First-principles data

reduced-density amorphous InGaZnO₄ (ρ = 5.24 g cm⁻³), Ga atom (bonded to 4 O; 3.47 Å from the defect) at an O vacancy holding one H (charge +1; as H on metal; the missing O was bonded to 2 Ga and 1 Zn; nearest metals Ga at 1.9 Å, Zn at 2.7 Å, Ga at 3.1 Å, Zn at 3.2 Å and Ga at 3.3 Å) by r²SCAN (remark: not checked against measurements; a learned potential made the glass; without the cell's charged background, about 0.2 eV higher per unit of positive charge; with the core hole its sign may differ) → Ga 1s binding energy shift in the initial-state approximation, relative to the Ga mean in the pristine film -0.07 eV, initial-state ΔBE(Ga 1s) vs. the same atom without the defect 0.10 eV
amorphous In-Ga oxide (In:Ga = 1:5), Ga atom (neighbours O at 1.94, 1.94, 1.98, 1.98 and 2.00 Å; nearest metal Ga at 2.91 Å; 2.5 Å from the defect) at an O vacancy (charge +2; the missing O was bonded to 3 Ga; nearest metals Ga at 2.0 Å, Ga at 2.1 Å, Ga at 2.5 Å, In at 3.0 Å and Ga at 3.3 Å) by r²SCAN (remark: not checked against measurements; a learned potential made the glass; without the cell's charged background, about 0.2 eV higher per unit of positive charge; with the core hole its sign may differ) → Ga 1s binding energy shift in the initial-state approximation, relative to the Ga mean in the pristine film 0.77 eV, initial-state ΔBE(Ga 1s) vs. the same atom without the defect 0.42 eV